DFT results

(21-1)-oriented Ti4Ir3 surface (P-1, triclinic) by r2SCAN => surface energy 1.97 J m-2
LiNbO3-type MgTiO3 (R3c), gap: G0W0 by the Bethe-Salpeter equation (on r2SCAN's bands) => Bethe-Salpeter binding energy Eb of the first singlet exciton 1.077 eV, energy difference ΔE between the lowest bright exciton and the lowest singlet state 78 meV, E(first non-dark singlet) − E(S1) 46 meV, total oscillator strength of the lowest bright exciton 0.203 per nm³, f_osc (first bright exciton, optimal polarization) 0.3 per nm³, energy of the lowest singlet exciton relative to the lowest triplet 239.2 meV